CdSnAsP (I212121), promethium substitutional on cadmium, in the growth that favours it most / r2SCAN+rVV10 with HSE06 band edges / formation energy at the VBM for charge state +1 1.20 eV / formation energy at the VBM for charge state 0 1.94 eV
Sr2NF (Fd-3m), nitrogen antisite on the fluorine site / r2SCAN with HSE06 band edges (remark: further charges may be stable) / number of unpaired electrons in the 0 charge state 2 / number of unpaired electrons in the -1 charge state 1 / number of unpaired electrons in the -2 charge state 0.00
La2Cu2O2TeS (P4mm), fluorine substitutional on tellurium / HSE / (-/+) charge transition level above the VBM 0.86 eV / (-/+) charge transition level below the CBM 1.45 eV
Sn0.741Hf0.259Se2 (P-3m1), random alloy / r2SCAN+rVV10 / ⟨dNN(Sn–Se)⟩ 2.71 Å / ⟨dNN(Hf–Se)⟩ 2.69 Å
CsLiSO4 (Pnma), Mg on Li's site / HSE (remark: The perfect crystal gains by a distortion that a defect or a carrier set off in another calculation, so it is probably unstable at 0 K, and these numbers are for the undistorted form) / (0/+) charge transition level above the VBM 6.27 eV / (0/+) charge transition level below the CBM 0.85 eV / (-/0) charge transition level above the VBM 6.92 eV / (-/0) charge transition level below the CBM 0.20 eV
anti-post-perovskite V3PN, neutral nitrogen vacancy, N-rich / r²SCAN / formation energy 2.0 eV
Zr2Co3Ir(01-12) (R-3m), terminated by 2 Co over Zr / r²SCAN / WF 4.1 eV
HgBeS2 (Pna21), fluorine substitutional on sulfur, site 4a at 0.11 0.16 0.6, in the growth that favours it most / r2SCAN with HSE06 band edges / E_form (EF at midgap) 1.29 eV